Q: What does DFT (r2SCAN) give for B4 Fe3 Os1 in Pm, #6?
A: The density of states within about 0.2 eV of the Fermi level is 0.526 states/eV per atom, the spin polarisation near the Fermi level is -57.18 % and the largest spin moment on one atom is 2.284 μB.